H-covered 4H-SiC(000-1), reaction H(g) + H* → H2(g) (abstraction by a radical) at a surface C atom, 0.98 nm² cell / r2SCAN+rVV10 (remark: this method missed its lab check on barriers) / surface reaction barrier from the adsorbed reactant, E$_{act}$ 0.07 eV / E$_{TS}$ relative to separated reactants -0.01 eV / reverse barrier from the adsorbed products 0.32 eV / overall kinetic barrier for reaction and desorption (largest cumulative climb between any state and a later one) 0.07 eV
SiMe2(NMe2)2 adsorbed on bare Ti(0001), coverage 0.84 per nm², intact / vdW-DF2 (remark: at best metastable, as a reacted form is lower in r2SCAN+rVV10) / shortest adsorbate–surface N–Ti distance 2.43 Å
β-Si$_3$N$_4$, C interstitial, ground-state structure at each charge state q / hybrid DFT (HSE06) (remark: not checked against measurements) / relaxation volume for q = -2, E$_F$ at the VBM 7.8 Å3 / relaxation volume at charge -2, Fermi level at the bottom of the conduction band 3.4 Å3 / slope of defect formation energy vs. (001) biaxial tensile strain, charge state -2, Fermi level at VBM -95 meV/% / lowest slope of formation energy vs. tensile strain among defect orientations, uniaxial stress along [100], charge -2, Fermi level at the valence band maximum -180 meV/% / max ∂E$_{form}$/∂ε for [100] uniaxial stress, tension positive, maximum taken over orientations, charge state q = -2, ε$_F$ = VBM 82 meV/%
the reaction SiHCH3* → SiCH3* + H* on Si-terminated NbSi2(10-12) / RPBE//rev-vdW-DF2 (remark: not checked against measurements) / reaction energy relative to isolated adsorbed species, without coadsorbate interactions -0.35 eV
single Ta adatom at an A step (with a square microfacet) of Co(0001) / transition-state theory on RPBE (remark: the same calculation in r2SCAN+rVV10 missed its lab check on barriers) / single-path rate of adatom descent at the step via the hopping mechanism at 25 °C 2.5e-06 s⁻¹ / single-path rate of adatom descent at the step via the hopping mechanism at 100 °C 0.0098 s⁻¹ / single-path rate of adatom descent at the step via the hopping mechanism at 250 °C 120 s⁻¹ / single-path rate of adatom descent at the step via the hopping mechanism at 400 °C 22000 s⁻¹
complexation reaction [SbF$_2$(OH)(H$_2$O)$_2$] + HF ⇌ [SbF$_3$(H$_2$O)$_2$] + H$_2$O in aqueous medium / ωB97M-V/SMD//B3LYP-D4 with 12 explicit outer waters (remark: not checked against measurements, and ωB97M-V/SMD's mean absolute error on binding constants is 1.8 log units; a structure keeps a stray imaginary mode) / decadic logarithm of K$_{eq}$ at 25 °C 3.7 / standard free energy of reaction (ΔG°_r, 25 °C) -21.0 kJ/mol
isolated slab with 6 metal-atom layers built from bulk non-polar Pbcn Hf$_{0.5}$Zr$_{0.5}$O$_2$ in the (010) orientation, Miller indices referred to a 4.9 × 5.7 × 5.2 Å cell, alternating Hf and Zr planes, 1 H$_2$O adsorbed per 26 Å² cell on each surface / HSE06 on r2SCAN+rVV10 geometries (remark: not checked against measurements; it may have no barrier to the lower form; sensitive to the arrangement of H; only metastable; the k-mesh can miss a band edge) / E$_{vac}$ − E$_{VBM}$ at the surface with the higher E$_{vac}$ 8.31 eV / surface ionization potential on the side where the vacuum level lies lower 7.94 eV / depth of the conduction band minimum below the higher of the two surface vacuum levels 2.46 eV / electron affinity of the surface with the lower vacuum level 2.09 eV / calculated electronic band gap (counting any surface states) 5.85 eV
cubic Al2 Au1 (Fm$\bar{3}$m), C at a vacancy trap on the Al sublattice, C coordinated by 4 Al and 1 Au, host Au displaced from the lattice sites / DFT (r2SCAN) (remark: not checked against measurements) / E$_b$ of interstitial C to the vacancy (no ZPE, E$_b$ > 0 for attraction) 1.33 eV / E$_{bind}$(C_i–vacancy) incl. ZPE (attraction positive) 1.35 eV
pair of neutral Si and Hg atoms in vacuum, zero of energy at infinitely separated atoms, lowest electronic state obtained / scalar-relativistic Hartree-Fock (remark: not checked against measurements) / interaction energy at a separation of 2 Å 2.040 eV / interaction energy at a separation of 2.2 Å 0.771 eV / interaction energy at a separation of 2.4 Å 0.222 eV
amorphous ternary oxide containing gallium and zinc in a mole ratio of 2 to 1, Ga atom (with a share of the trapped electrons; neighbours O at 1.85, 1.88 and 1.93 Å; nearest metal Ga at 2.64 Å; 1.61 Å from the defect) at an O vacancy (charge 0; the missing O was bonded to 3 Ga; nearest metals Ga at 1.4 Å, Ga at 1.6 Å, Ga at 2.3 Å, Zn at 3.2 Å and Ga at 3.3 Å) / LAK ΔSCF on r2SCAN geometries (remark: not checked against measurements; a learned potential made the glass) / E$_B$(Ga 2p) − ⟨E$_B$(Ga 2p, defect-free film)⟩ -0.63 eV
polar orthorhombic (Pca21) Hf$_{0.5}$Zr$_{0.5}$O$_2$ with Mg on 3.12% of the cation sites and compensating vacancies on 1.56% of the O sites, (001) film, 0% biaxial strain, Zr$_{16}$Hf$_{15}$MgO$_{63}$ SQS cell, homogeneous polarization switching via the tetragonal phase / r2SCAN+rVV10 / mean anion displacement between the two polarization states, relative to the cations 0.538 Å / effective charge per anion over the polarisation reversal path -1.96 e
loss of one O atom from adsorbed CH$_2$CHCH$_2$O to the Cu(111) surface, leaving CH$_2$CHCH$_2$* and O* / rev-vdW-DF2 (remark: not checked against measurements) / reaction energy relative to isolated adsorbed species, without coadsorbate interactions 0.22 eV